Crystal	Symmetry	Method	Result
ordered Cs0.5K0.5InCl2	P2/m, No. 10	r2SCAN+rVV10	avg. Bader vol. (Cs) 37.2 Å^3; avg. Bader vol. (K) 22.6 Å^3; avg. Bader vol. (In) 32.3 Å^3; avg. Bader vol. (Cl) 36.5 Å^3
CaSc2Ga6	Immm, No. 71	r2SCAN	real part ε_1 of the complex permittivity for 633 nm light 16; Im(ε) at 633 nm 28
Sr2CuGa3Al4	P-4m2, No. 115	r2SCAN	reflectivity (450 nm) 58 %; reflectivity (550 nm) 56 %; reflectivity (633 nm) 55 %; reflectivity (650 nm) 53 %
CoRu2Ga3	P4/mmm, No. 123	r2SCAN	compression modulus 200 GPa